First-principles data

Compound  System  Method  Remark  Result
α-cristobalite SiO2(101) with 4.9 single silanols per nm²  reaction O-InMe2* + H2O → O-InMe(OH)* + CH4 (co-reactant's ligand exchange; following O-H* + InMe3 → O-InMe2* + CH4; the grafted In is bonded to one O and one OH of the surface), 1.63 nm² cell  transition-state theory on rev-vdW-DF2//r2SCAN+rVV10  r2SCAN+rVV10 missed its lab check on barriers  log10 of the rate of crossing the barrier in s⁻¹ (from the gas at 1 Torr, per free site, 100 °C) -3.4; log10 of the rate of crossing the barrier in s⁻¹ (from the gas at 1 Torr, per free site, 200 °C) -2.3; log10 of the rate of crossing the barrier in s⁻¹ (from the gas at 1 Torr, per free site, 300 °C) -1.5; log10 of the rate of crossing the barrier in s⁻¹ (from the gas at 1 Torr, per free site, 400 °C) -0.9; log10 of the rate constant of crossing the barrier in s⁻¹ (from the adsorbed state, 100 °C) -0.6; log10 of the rate constant of crossing the barrier in s⁻¹ (from the adsorbed state, 200 °C) 2.4
H-terminated Si(111) with one H per top-layer Si atom  etch step (*Si)SiCl3 + HCl(g) → *SiH + SiCl4(g) (HCl breaking the last Si-Si back bond; once the site has reacted with 2 HCl), 1.15 nm² cell  transition-state theory on HSE06-D3(BJ)//r2SCAN+rVV10  r2SCAN+rVV10 missed its lab check on barriers; a higher saddle may lie on the way; other bonds change too  log10 of the rate of crossing the barrier in s⁻¹ (from the gas at 1 Torr, per free site, 25 °C) -24.8; log10 of the rate of crossing the barrier in s⁻¹ (from the gas at 1 Torr, per free site, 250 °C) -12.8; log10 of the rate of crossing the barrier in s⁻¹ (from the gas at 1 Torr, per free site, 600 °C) -6.4; log10 of the rate constant of crossing the barrier in s⁻¹ (from the adsorbed state, 25 °C) -19.2; log10 of the rate constant of crossing the barrier in s⁻¹ (from the adsorbed state, 250 °C) -6.1